Relaxed structures from a DFT study of these cases:
- pentakis(dimethylamido)tantalum adsorbed on a full inhibitor layer of aniline (bound by aniline → C6H6N* + ½ H2; 2.7 per nm²) on bare W(110)
- the reaction [C6H5N]H* + Ta(NMe2)5 → [C6H5N]Ta(NMe2)4* + HNMe2 (Ta(NMe2)5 = pentakis(dimethylamido)tantalum) at a full inhibitor layer of aniline (bound by aniline → C6H6N* + ½ H2; 2.7 per nm²) on bare W(110)
- the reaction Ta(NMe2)5 → Ta(NMe2)4* + NMe2* (Ta(NMe2)5 = pentakis(dimethylamido)tantalum) at a full inhibitor layer of aniline (bound by aniline → C6H6N* + ½ H2; 2.7 per nm²) on bare W(110)
- pentakis(dimethylamido)tantalum adsorbed on a full inhibitor layer of aniline (bound by aniline → C6H6N* + ½ H2; 2.7 per nm²), less one molecule per cell, on bare W(110)
- the reaction Ta(NMe2)5 → Ta(NMe2)4* + NMe2* (Ta(NMe2)5 = pentakis(dimethylamido)tantalum) at a full inhibitor layer of aniline (bound by aniline → C6H6N* + ½ H2; 2.7 per nm²), less one molecule per cell, on bare W(110)
- the reaction [C6H6N]* + Ta(NMe2)5 → NMe2* + [C6H6N]Ta(NMe2)4* (Ta(NMe2)5 = pentakis(dimethylamido)tantalum) at a full inhibitor layer of aniline (bound by aniline → C6H6N* + ½ H2; 2.7 per nm²), less one molecule per cell, on bare W(110)

They can include metastable forms and reference structures, such as a clean host or a free molecule. Learned potentials proposed many of the starting structures, and made any amorphous part.

A slab (C34H54N9TaW84), relaxed in r2SCAN+rVV10 with the first 42 atoms held:
182
Lattice="12.9382 0 0 -5.9863 11.47 0 0 0 30" pbc="T T F"
W 3.862 0.273 6
W 11.586 0.819 6
W 6.373 1.365 6
W 1.159 1.912 6
W 8.883 2.458 6
W 3.669 3.004 6
W -1.545 3.55 6
W 6.179 4.096 6
W 0.965 4.643 6
W 8.69 5.189 6
W 3.476 5.735 6
W -1.738 6.281 6
W 5.986 6.827 6
W 0.772 7.374 6
W 8.497 7.92 6
W 3.283 8.466 6
W -1.931 9.012 6
W 5.793 9.558 6
W 0.579 10.104 6
W -4.635 10.651 6
W 3.09 11.197 6
W 0 0 8.235
W 7.724 0.546 8.235
W 2.51 1.092 8.235
W 10.235 1.639 8.235
W 5.021 2.185 8.235
W -0.193 2.731 8.235
W 7.531 3.277 8.235
W 2.317 3.823 8.235
W 10.042 4.37 8.235
W 4.828 4.916 8.235
W -0.386 5.462 8.235
W 7.338 6.008 8.235
W 2.124 6.554 8.235
W -3.09 7.101 8.235
W 4.635 7.647 8.235
W -0.579 8.193 8.235
W 7.145 8.739 8.235
W 1.931 9.285 8.235
W -3.283 9.832 8.235
W 4.441 10.378 8.235
W -0.772 10.924 8.235
W 3.871 0.273 10.442
W 0.76 7.403 10.433
W 3.288 8.452 10.443
W 0.591 10.108 10.431
W 3.113 11.171 10.421
W 11.591 0.841 10.458
W 6.352 1.363 10.466
W 1.153 1.916 10.525
W 8.888 2.463 10.483
W 3.638 3.014 10.478
W -1.55 3.553 10.453
W 6.2 4.076 10.461
W 0.963 4.647 10.495
W 8.695 5.184 10.482
W 3.461 5.744 10.486
W -1.754 6.29 10.479
W 5.997 6.819 10.462
W 8.493 7.919 10.494
W -1.935 9.021 10.485
W 5.808 9.553 10.517
W -4.629 10.653 10.504
W 7.853 0.531 12.599
W 10.261 1.712 12.603
W 4.846 4.866 12.634
W -0.387 5.516 12.557
W -0.606 8.244 12.628
W -3.285 9.799 12.638
W 4.407 10.415 12.58
W 2.625 1.068 12.69
W 5.029 2.16 12.654
W -0.174 2.769 12.688
W 7.511 3.275 12.718
W 9.992 4.367 12.678
W 7.301 5.992 12.657
W 2.07 6.566 12.659
W -3.035 7.107 12.727
W 4.623 7.631 12.715
W 7.099 8.731 12.707
W 1.926 9.243 12.669
W -0.691 10.934 12.694
W 12.784 0.008 12.82
W 2.28 3.904 12.859
N 6.272 2.136 14.37
N 2.682 5.564 14.412
N 1.002 3.137 14.47
N 9.957 5.704 14.473
C 6.605 0.733 14.557
C 4.056 5.989 14.582
C -5.115 10.392 14.614
C -3.764 11.059 14.564
C 1.002 1.737 14.694
C 0.069 9.788 14.708
C 2.445 10.518 14.695
C 8.019 0.455 14.766
C 2.275 1.047 14.807
C 5.009 4.921 14.82
C 5.812 7.705 14.825
C 1.497 9.438 14.838
C -0.398 11.174 14.828
C 6.423 5.284 14.861
H 9.053 5.468 14.87
C 6.841 6.654 14.884
C 4.402 7.37 14.879
C -0.241 1.088 14.995
H -0.701 7.033 15.041
H 7.87 9.364 14.982
H -0.622 9.055 15.133
H 3.465 10.326 15.051
H -2.975 10.507 15.084
C 6.656 11.146 15.055
H 6.031 2.625 15.232
H 0.593 3.69 15.22
H 8.626 1.174 15.309
H 11.85 1.692 15.304
H 7.094 4.56 15.319
H 2.148 5.493 15.276
H 6.057 8.632 15.33
H 4.652 4.059 15.376
H 7.751 6.896 15.426
H 3.701 8.01 15.4
H 2.999 1.45 15.511
C -2.013 5.394 15.457
H 1.748 8.592 15.471
H 5.815 10.649 15.52
H -1.254 11.411 15.454
C -0.845 6.143 15.641
H 9.805 3.709 16.178
C -2.232 4.3 16.315
H -2.807 8.572 16.545
C 0.078 5.799 16.631
H 0.944 6.436 16.788
H 4.384 2.494 16.961
H -3.928 9.853 17.062
H 5.533 1.173 17.274
C -1.31 3.959 17.291
H 1.033 10.427 17.335
C -3.396 8.961 17.395
H 0.54 0.708 17.485
C -0.138 4.702 17.454
H -0.272 9.246 17.509
H -4.14 8.184 17.639
C 4.998 2.004 17.739
H 1.935 1.755 17.773
H -1.501 3.105 17.931
H 5.736 2.754 18.069
C 0.452 9.84 18.063
H 0.575 4.439 18.226
C 1.195 1.125 18.263
H -1.424 7.485 18.326
N -2.569 9.265 18.539
H 1.161 9.158 18.56
H 7.187 10.19 18.674
N 4.186 1.543 18.838
H 7.316 0.686 18.93
H 0.562 1.763 18.903
H 3.03 3.328 18.877
N 1.829 0.075 19.028
N -0.212 10.7 19.016
C -1.985 8.052 19.083
Ta -2.191 11.081 19.35
C 3.602 2.662 19.545
H -2.771 7.385 19.465
C -5.175 10.623 19.506
C 6.761 0.08 19.663
H -1.302 8.279 19.903
H 4.385 3.277 20.013
H -4.729 9.803 20.071
H 1.516 10.943 20.203
H 7.045 11.139 20.159
H 2.924 2.321 20.329
H 6.29 0.758 20.376
N -2.213 10.929 21.329
H -0.424 9.834 21.482
H 1.985 0.53 21.605
C -1.217 10.222 22.118
C 2.747 0.02 22.192
H -1.672 9.382 22.661
H -3.728 10.704 22.783
H 3.182 0.74 22.899
H -0.766 10.89 22.865

A slab (C34H54N9TaW84), relaxed in r2SCAN+rVV10 with the first 42 atoms held:
182
Lattice="12.9382 0 0 -5.9863 11.47 0 0 0 30" pbc="T T F"
W 3.862 0.273 6
W 11.586 0.819 6
W 6.373 1.365 6
W 1.159 1.912 6
W 8.883 2.458 6
W 3.669 3.004 6
W -1.545 3.55 6
W 6.179 4.096 6
W 0.965 4.643 6
W 8.69 5.189 6
W 3.476 5.735 6
W -1.738 6.281 6
W 5.986 6.827 6
W 0.772 7.374 6
W 8.497 7.92 6
W 3.283 8.466 6
W -1.931 9.012 6
W 5.793 9.558 6
W 0.579 10.104 6
W -4.635 10.651 6
W 3.09 11.197 6
W 0 0 8.235
W 7.724 0.546 8.235
W 2.51 1.092 8.235
W 10.235 1.639 8.235
W 5.021 2.185 8.235
W -0.193 2.731 8.235
W 7.531 3.277 8.235
W 2.317 3.823 8.235
W 10.042 4.37 8.235
W 4.828 4.916 8.235
W -0.386 5.462 8.235
W 7.338 6.008 8.235
W 2.124 6.554 8.235
W -3.09 7.101 8.235
W 4.635 7.647 8.235
W -0.579 8.193 8.235
W 7.145 8.739 8.235
W 1.931 9.285 8.235
W -3.283 9.832 8.235
W 4.441 10.378 8.235
W -0.772 10.924 8.235
W 3.872 0.272 10.442
W 0.76 7.404 10.434
W 3.288 8.452 10.445
W 0.591 10.108 10.431
W 3.113 11.171 10.421
W 11.591 0.84 10.458
W 6.352 1.363 10.465
W 1.154 1.915 10.526
W 8.889 2.464 10.481
W 3.638 3.013 10.479
W -1.55 3.553 10.452
W 6.2 4.077 10.461
W 0.964 4.647 10.494
W 8.695 5.185 10.482
W 3.46 5.744 10.486
W -1.754 6.291 10.479
W 5.996 6.819 10.464
W 8.492 7.919 10.495
W -1.935 9.021 10.485
W 5.808 9.553 10.517
W -4.628 10.652 10.504
W 7.853 0.532 12.593
W 10.26 1.713 12.601
W 4.846 4.865 12.635
W -0.387 5.516 12.557
W -0.605 8.245 12.628
W -3.284 9.798 12.642
W 4.407 10.414 12.579
W 2.629 1.064 12.691
W 5.03 2.158 12.653
W -0.176 2.769 12.685
W 7.512 3.277 12.715
W 9.991 4.368 12.678
W 7.299 5.993 12.66
W 2.069 6.565 12.658
W -3.033 7.108 12.728
W 4.622 7.629 12.718
W 7.099 8.732 12.706
W 1.927 9.243 12.675
W -0.691 10.932 12.7
W 12.785 0.011 12.819
W 2.278 3.901 12.855
N 6.283 2.138 14.362
N 2.679 5.562 14.41
N 1 3.128 14.465
N 9.953 5.703 14.472
C 6.618 0.737 14.557
C 4.053 5.983 14.584
C -5.114 10.387 14.611
C -3.759 11.05 14.58
C 1 1.727 14.69
C 0.089 9.791 14.715
C 2.463 10.528 14.699
C 8.033 0.463 14.761
C 2.275 1.041 14.804
C 5.001 4.911 14.823
C 5.812 7.696 14.828
C 1.517 9.448 14.846
C -0.384 11.177 14.833
C 6.416 5.272 14.864
H 9.045 5.477 14.866
C 6.838 6.641 14.888
C 4.402 7.363 14.882
C -0.241 1.08 15
H -0.654 6.962 15.026
H 7.863 9.357 14.977
H -0.598 9.051 15.134
H 3.485 10.338 15.05
H -2.981 10.506 15.125
C 6.654 11.139 15.051
H 6.05 2.634 15.223
H 0.592 3.681 15.217
H 8.642 1.187 15.296
H 11.851 1.686 15.31
H 7.087 4.547 15.32
H 2.146 5.482 15.274
H 6.06 8.622 15.334
H 4.643 4.049 15.381
H 7.746 6.88 15.435
H 3.703 8.005 15.404
H 2.998 1.454 15.5
C -2.026 5.372 15.456
H 1.775 8.597 15.468
H 5.817 10.639 15.521
H -1.234 11.413 15.468
C -0.834 6.083 15.636
H 9.737 3.729 16.187
H -3.41 8.547 16.232
C 10.656 4.294 16.323
C 0.069 5.722 16.638
H 0.956 6.328 16.792
H 5.155 1.874 16.968
H -1.838 8.583 17.042
C -2.903 8.431 17.205
H -4.734 11.413 17.231
C -1.38 3.935 17.31
H 0.367 8.672 17.42
H 7.534 9.221 17.442
H 1.227 1.684 17.535
C -0.188 4.644 17.475
H -3.055 7.384 17.512
H 0.38 10.436 17.494
H 3.5 1.858 17.604
C 4.55 1.89 17.891
C 1.117 0.693 18.006
H -1.602 3.095 17.959
C 0.406 9.534 18.103
N -3.422 9.354 18.198
H 6.963 0.988 18.328
H 0.511 4.371 18.257
H 0.076 0.638 18.368
H 4.749 2.855 18.381
C 8.099 9.1 18.381
H 1.381 9.481 18.616
H 7.937 8.065 18.717
N 4.892 0.78 18.756
H -0.827 7.379 18.97
N -0.694 9.495 19.038
N 2.067 0.508 19.076
H 7.667 9.774 19.119
C 6.271 0.932 19.184
Ta -2.325 10.704 19.257
H 2.198 2.578 19.517
C -0.716 8.196 19.697
H 6.583 0.101 19.813
H 6.39 1.865 19.754
C 1.968 1.619 20.008
H 0.225 8.02 20.241
H 0.947 1.701 20.411
H -1.54 8.13 20.408
H 2.658 1.498 20.843
H -4.583 10.315 21.218
N -2.489 10.468 21.218
H -0.428 10.577 21.596
C -3.745 10.265 21.913
C -1.368 10.478 22.137
H -3.767 9.286 22.412
H -1.33 9.548 22.721
H -3.896 11.032 22.685
H -1.448 11.312 22.848

A slab (C34H54N9TaW84), relaxed in r2SCAN+rVV10 with the first 42 atoms held:
182
Lattice="12.9382 0 0 -5.9863 11.47 0 0 0 30" pbc="T T F"
W 3.862 0.273 6
W 11.586 0.819 6
W 6.373 1.365 6
W 1.159 1.912 6
W 8.883 2.458 6
W 3.669 3.004 6
W -1.545 3.55 6
W 6.179 4.096 6
W 0.965 4.643 6
W 8.69 5.189 6
W 3.476 5.735 6
W -1.738 6.281 6
W 5.986 6.827 6
W 0.772 7.374 6
W 8.497 7.92 6
W 3.283 8.466 6
W -1.931 9.012 6
W 5.793 9.558 6
W 0.579 10.104 6
W -4.635 10.651 6
W 3.09 11.197 6
W 0 0 8.235
W 7.724 0.546 8.235
W 2.51 1.092 8.235
W 10.235 1.639 8.235
W 5.021 2.185 8.235
W -0.193 2.731 8.235
W 7.531 3.277 8.235
W 2.317 3.823 8.235
W 10.042 4.37 8.235
W 4.828 4.916 8.235
W -0.386 5.462 8.235
W 7.338 6.008 8.235
W 2.124 6.554 8.235
W -3.09 7.101 8.235
W 4.635 7.647 8.235
W -0.579 8.193 8.235
W 7.145 8.739 8.235
W 1.931 9.285 8.235
W -3.283 9.832 8.235
W 4.441 10.378 8.235
W -0.772 10.924 8.235
W 6.204 4.072 10.445
W 0.772 7.393 10.433
W 3.283 8.453 10.438
W 0.585 10.103 10.436
W 3.867 0.275 10.473
W 11.588 0.836 10.456
W 6.364 1.348 10.465
W 1.151 1.928 10.471
W 8.906 2.464 10.5
W 3.663 3.015 10.473
W -1.566 3.55 10.46
W 0.966 4.647 10.472
W 8.698 5.209 10.483
W 3.468 5.741 10.488
W -1.762 6.276 10.472
W 5.99 6.824 10.477
W 8.481 7.937 10.511
W -1.938 9.021 10.471
W 5.783 9.549 10.499
W -4.642 10.651 10.468
W 3.112 11.188 10.463
W 7.555 3.313 12.545
W 2.572 1.097 12.563
W -0.15 2.779 12.636
W 4.885 4.781 12.647
W -0.365 5.464 12.562
W 2.1 6.527 12.639
W -0.6 8.164 12.599
W 4.394 10.418 12.59
W 12.852 0.045 12.665
W 7.808 0.535 12.702
W 10.23 1.727 12.724
W 7.28 6.03 12.703
W -3.04 7.127 12.669
W 4.613 7.627 12.731
W 7.075 8.761 12.75
W 1.933 9.24 12.661
W -0.723 10.854 12.667
W 5.094 2.111 12.788
W 2.283 3.79 12.79
W 10.097 4.408 12.848
W -3.334 9.828 12.797
N 1.254 2.474 14.366
N 2.543 5.442 14.392
C 1.248 1.01 14.49
N -2.917 5.954 14.516
C 0.112 9.452 14.542
N 10.077 2.974 14.586
C 3.916 5.841 14.58
C 2.479 0.204 14.668
C 6.23 0.457 14.672
C 2.316 10.509 14.715
C 7.685 0.37 14.841
N 5.527 1.695 14.771
H 7.985 2.837 14.773
C 4.821 4.744 14.81
C 6.239 5.042 14.757
H -0.496 8.582 14.848
C 1.546 9.29 14.801
C -4.903 9.597 14.803
C -0.558 10.729 14.799
C 0.005 0.388 14.86
H -0.303 5.323 14.915
H 9.081 5.975 14.897
C 6.762 6.386 14.888
C 4.332 7.204 14.884
C 5.755 7.47 14.854
C -3.601 10.238 14.934
C 6.846 10.444 14.859
H 3.36 0.714 15.05
H 6.864 4.253 15.14
H 3.346 10.471 15.087
H 12.13 0.98 15.235
H -0.828 3.118 15.155
H 1.967 5.474 15.229
H 1.267 2.93 15.283
H 4.454 3.859 15.321
H 7.984 8.636 15.303
H 5.922 10.056 15.269
H 5.924 2.351 15.438
C 8.861 3.136 15.358
H 3.665 7.883 15.404
H 6.029 8.349 15.413
H 1.865 8.478 15.445
H -1.423 10.77 15.441
H 8.163 1.043 15.531
C -2.054 6.441 15.516
C 11.121 3.084 15.605
C -0.698 6.086 15.6
H 7.556 6.515 15.63
H -2.916 9.788 15.644
H 8.757 4.169 15.709
H -1.95 3.99 16.208
H 11.064 2.229 16.299
H 8.86 2.502 16.262
H -3.6 7.602 16.448
C -2.558 7.304 16.503
C 0.098 6.575 16.63
H 3.773 1.915 16.684
H 1.139 6.277 16.7
H 5.847 0.682 17.06
H 5.466 5.756 17.185
H 3.754 6.112 17.364
C -1.753 7.805 17.516
H 9.038 5.15 17.594
C -0.412 7.444 17.588
C 3.749 2.134 17.758
H 3.201 3.065 17.916
C 4.716 6.127 17.89
C 5.863 1.012 18.102
H 7.61 6.061 18.106
H 4.958 7.171 18.13
H -2.179 8.484 18.247
H 3.206 1.319 18.257
N 5.104 2.243 18.28
H 6.908 1.149 18.394
C 8.373 5.356 18.441
H 0.228 7.833 18.371
H 9.378 2.837 18.484
H 5.439 0.204 18.715
N 7.766 4.132 18.939
N 4.661 5.305 19.093
H 8.98 5.841 19.217
C 8.778 3.165 19.342
Ta 5.855 3.772 19.26
H 2.614 5.634 19.487
H 8.318 2.281 19.794
C 3.589 5.713 19.986
H 9.459 3.602 20.083
H 3.717 6.759 20.293
H 3.574 5.086 20.878
H 4.895 1.392 20.967
N 5.758 3.291 21.168
C 5.276 2.051 21.746
H 6.653 5.116 21.715
C 6.282 4.198 22.177
H 6.075 1.527 22.288
H 4.465 2.241 22.462
H 7.109 3.74 22.735
H 5.503 4.477 22.901

A slab (C34H54N9TaW84), relaxed in r2SCAN+rVV10 with the first 42 atoms held:
182
Lattice="12.9382 0 0 -5.9863 11.47 0 0 0 30" pbc="T T F"
W 3.862 0.273 6
W 11.586 0.819 6
W 6.373 1.365 6
W 1.159 1.912 6
W 8.883 2.458 6
W 3.669 3.004 6
W -1.545 3.55 6
W 6.179 4.096 6
W 0.965 4.643 6
W 8.69 5.189 6
W 3.476 5.735 6
W -1.738 6.281 6
W 5.986 6.827 6
W 0.772 7.374 6
W 8.497 7.92 6
W 3.283 8.466 6
W -1.931 9.012 6
W 5.793 9.558 6
W 0.579 10.104 6
W -4.635 10.651 6
W 3.09 11.197 6
W 0 0 8.235
W 7.724 0.546 8.235
W 2.51 1.092 8.235
W 10.235 1.639 8.235
W 5.021 2.185 8.235
W -0.193 2.731 8.235
W 7.531 3.277 8.235
W 2.317 3.823 8.235
W 10.042 4.37 8.235
W 4.828 4.916 8.235
W -0.386 5.462 8.235
W 7.338 6.008 8.235
W 2.124 6.554 8.235
W -3.09 7.101 8.235
W 4.635 7.647 8.235
W -0.579 8.193 8.235
W 7.145 8.739 8.235
W 1.931 9.285 8.235
W -3.283 9.832 8.235
W 4.441 10.378 8.235
W -0.772 10.924 8.235
W 3.862 0.264 10.431
W -1.543 3.55 10.443
W 6.207 4.094 10.426
W 0.769 7.403 10.439
W 0.585 10.121 10.449
W 11.581 0.838 10.459
W 6.36 1.35 10.469
W 1.153 1.911 10.53
W 8.878 2.458 10.476
W 3.662 2.998 10.503
W 0.976 4.64 10.499
W 8.709 5.203 10.462
W 3.464 5.744 10.494
W -1.743 6.282 10.474
W 5.992 6.828 10.463
W 8.495 7.917 10.485
W 3.286 8.458 10.452
W -1.934 9.011 10.475
W 5.797 9.56 10.52
W -4.636 10.65 10.494
W 3.091 11.178 10.46
W 10.25 1.7 12.572
W 5.044 2.155 12.611
W 7.517 3.311 12.587
W 4.89 4.835 12.632
W -0.371 5.501 12.563
W -0.598 8.199 12.617
W -3.275 9.773 12.617
W 4.377 10.427 12.627
W 2.605 1.03 12.693
W -0.173 2.761 12.696
W 10.03 4.379 12.657
W 7.319 6.033 12.656
W 2.089 6.551 12.672
W -3.034 7.087 12.729
W 4.631 7.626 12.725
W 7.081 8.749 12.695
W 1.916 9.275 12.681
W -0.735 10.932 12.702
W 12.772 0.015 12.823
W 7.768 0.604 12.764
W 2.293 3.878 12.877
N 2.665 5.52 14.427
N 1.024 3.085 14.473
N 9.995 5.629 14.467
C 0.153 9.58 14.508
C -3.823 10.982 14.539
C 4.049 5.901 14.597
C -5.187 10.352 14.579
C 1.015 1.683 14.707
C 6.405 5.117 14.743
C 2.38 10.596 14.65
C 2.27 0.957 14.806
C 4.978 4.799 14.79
H -0.469 8.71 14.8
C 1.587 9.373 14.786
C 7.73 0.45 14.948
H 9.091 5.404 14.871
C 6.871 6.477 14.868
C 4.447 7.264 14.902
C 5.862 7.552 14.854
H 7.788 9.31 14.916
C -0.505 10.864 14.895
C -0.243 1.058 15.008
H 3.423 10.525 14.997
H 7.06 4.32 15.106
H -3.064 10.388 15.058
C 6.611 11.12 15.057
H 0.642 3.64 15.238
H 11.86 1.682 15.306
H 4.643 3.916 15.318
H 2.122 5.485 15.289
H -0.794 7.052 15.251
C -1.968 5.287 15.447
H 3.769 7.932 15.418
H 6.138 8.464 15.37
C 6.345 0.424 15.495
H 8.379 1.144 15.473
H 3.043 1.307 15.477
H 7.761 6.667 15.463
H 1.876 8.61 15.503
H 5.757 10.633 15.511
H -1.425 10.748 15.453
C -0.879 6.102 15.755
H 9.993 3.435 15.913
C -2.12 4.092 16.171
N 5.948 1.218 16.427
H 3.785 2.883 16.531
C 0.027 5.742 16.755
H 6.1 3.359 16.912
H 0.838 6.42 17.003
H 2.181 2.425 17.125
C -1.231 3.744 17.175
H 8.18 4.553 17.181
H 8.297 2.768 17.303
H -1.975 9.484 17.289
H 1.756 10.677 17.326
C 3.169 2.81 17.427
H 9.225 0.174 17.458
C -0.143 4.566 17.474
H -2.658 11.11 17.546
H -1.38 2.822 17.726
H 6.122 5.628 17.658
C 7.89 3.667 17.764
H 2.983 3.836 17.801
N 6.434 3.537 17.857
C -2.126 10.29 18.027
C 2.418 11.177 18.031
H 0.549 4.295 18.261
C 5.856 4.8 18.328
Ta 5.726 1.192 18.444
N 3.791 1.967 18.41
H 4.773 4.72 18.377
H 0.06 8.849 18.374
N -0.854 10.743 18.565
H 2.882 10.407 18.668
N 7.69 0.682 18.83
H 8.312 3.769 18.764
H -2.765 9.875 18.821
H 1.952 1.208 19.092
C -0.157 9.612 19.14
H 9.496 1.641 19.338
H 6.237 5.024 19.324
C 2.843 1.729 19.479
H 0.782 9.918 19.593
C 8.599 1.217 19.819
H 2.486 2.666 19.938
H -0.772 9.122 19.91
H 3.285 1.113 20.261
H 4.696 3.585 20.27
N 5.688 1.749 20.439
H 8.118 2.001 20.401
H 8.956 0.437 20.508
C 5.19 2.971 21.019
H 0.518 11.396 21.106
C 6.062 0.838 21.501
H 5.996 3.568 21.479
H 4.46 2.769 21.82
H 5.182 0.554 22.101
H 6.786 1.288 22.199

A slab (C32H47N8TaW84), relaxed in r2SCAN+rVV10 with the first 42 atoms held:
172
Lattice="12.9382 0 0 -5.9863 11.47 0 0 0 30" pbc="T T F"
W 3.862 0.273 6
W 11.586 0.819 6
W 6.373 1.365 6
W 1.159 1.912 6
W 8.883 2.458 6
W 3.669 3.004 6
W -1.545 3.55 6
W 6.179 4.096 6
W 0.965 4.643 6
W 8.69 5.189 6
W 3.476 5.735 6
W -1.738 6.281 6
W 5.986 6.827 6
W 0.772 7.374 6
W 8.497 7.92 6
W 3.283 8.466 6
W -1.931 9.012 6
W 5.793 9.558 6
W 0.579 10.104 6
W -4.635 10.651 6
W 3.09 11.197 6
W 0 0 8.235
W 7.724 0.546 8.235
W 2.51 1.092 8.235
W 10.235 1.639 8.235
W 5.021 2.185 8.235
W -0.193 2.731 8.235
W 7.531 3.277 8.235
W 2.317 3.823 8.235
W 10.042 4.37 8.235
W 4.828 4.916 8.235
W -0.386 5.462 8.235
W 7.338 6.008 8.235
W 2.124 6.554 8.235
W -3.09 7.101 8.235
W 4.635 7.647 8.235
W -0.579 8.193 8.235
W 7.145 8.739 8.235
W 1.931 9.285 8.235
W -3.283 9.832 8.235
W 4.441 10.378 8.235
W -0.772 10.924 8.235
W 3.864 0.267 10.437
W -1.541 3.551 10.444
W 6.205 4.089 10.429
W 0.768 7.402 10.438
W 3.284 8.458 10.45
W 0.585 10.119 10.446
W 11.582 0.839 10.458
W 6.358 1.352 10.471
W 1.154 1.911 10.531
W 8.88 2.458 10.475
W 3.665 2.996 10.513
W 0.977 4.639 10.498
W 8.711 5.202 10.458
W 3.465 5.742 10.495
W -1.743 6.283 10.473
W 5.992 6.828 10.461
W 8.496 7.919 10.483
W -1.936 9.012 10.473
W 5.798 9.559 10.52
W -4.637 10.65 10.496
W 3.092 11.179 10.456
W 10.251 1.701 12.573
W 5.048 2.155 12.645
W 7.52 3.307 12.586
W 4.897 4.837 12.639
W -0.373 5.502 12.568
W 7.317 6.033 12.635
W -0.604 8.204 12.611
W -3.283 9.774 12.617
W 4.377 10.426 12.619
W 7.77 0.595 12.738
W 2.599 1.03 12.695
W -0.171 2.763 12.7
W 10.029 4.38 12.657
W 2.088 6.552 12.666
W -3.034 7.092 12.722
W 4.626 7.631 12.719
W 7.077 8.745 12.705
W 1.912 9.276 12.679
W -0.741 10.928 12.692
W 12.767 0.016 12.823
W 2.296 3.877 12.871
N 2.681 5.513 14.41
N 1.026 3.093 14.477
N 9.943 5.65 14.463
C 0.124 9.569 14.535
C -3.846 10.982 14.545
C 4.061 5.906 14.595
C -5.213 10.361 14.584
C 1.007 1.692 14.716
C 6.43 5.18 14.738
C 2.343 10.603 14.68
C 2.254 0.956 14.809
C 5.013 4.827 14.796
H 9.027 5.441 14.845
C 5.832 7.604 14.85
H -0.494 8.701 14.841
C 1.561 9.378 14.794
C 7.695 0.453 14.923
C 6.864 6.552 14.851
C 4.427 7.279 14.894
H 7.756 9.321 14.926
C -0.532 10.852 14.892
C -0.258 1.076 15.009
H -0.589 6.778 14.975
H 3.383 10.543 15.03
H 7.089 4.403 15.133
H -3.092 10.381 15.063
C 6.587 11.138 15.056
H 0.642 3.656 15.234
C 6.276 0.515 15.275
H 11.85 1.706 15.314
H 4.735 3.942 15.35
H 2.147 5.433 15.273
H 8.307 1.192 15.425
H 7.752 6.76 15.442
H 3.731 7.932 15.406
H 6.083 8.517 15.375
H 3.046 1.305 15.46
C -2.064 5.306 15.474
H 1.864 8.602 15.49
H 5.73 10.659 15.513
H -1.458 10.791 15.451
C -0.835 5.951 15.633
N 5.764 1.561 15.912
H 3.36 2.958 16.146
H 9.605 3.752 16.252
C 10.55 4.275 16.374
C 0.032 5.593 16.666
H 0.946 6.161 16.811
H 9.604 0.648 17.149
H 2.878 4.36 17.112
C 3.179 3.297 17.163
H 6.276 4.848 17.323
C -1.514 3.911 17.386
H 2.327 10.252 17.372
H 2.3 2.748 17.549
C -0.294 4.57 17.546
H 3.409 0.436 17.589
Ta 5.988 1.864 17.816
H 9.1 2.209 17.827
H 7.964 5.142 17.811
N 7.69 0.678 18.047
C 9.061 1.133 17.98
N 4.344 3.131 17.986
H 11.151 3.109 18.062
C 6.986 4.755 18.143
H 0.71 10.292 18.092
C 1.716 10.702 18.169
H 0.378 4.299 18.35
H -2.363 10.418 18.53
C 3.705 0.046 18.565
N 7.084 3.38 18.588
N 5.053 0.454 18.903
H 9.626 0.888 18.895
H 6.644 5.41 18.959
H 2.158 10.373 19.124
H 3.83 4.801 19.184
H 2.972 0.405 19.304
C 4.087 3.733 19.279
H 8.898 3.686 19.644
H 3.24 3.246 19.79
C 7.878 3.3 19.797
H 4.957 3.653 19.933
H 7.953 2.272 20.149
H -0.539 10.279 20.173
C -0.52 11.38 20.174
H 6.481 0.227 20.418
H 7.428 3.907 20.598
H 4.8 0.242 20.984
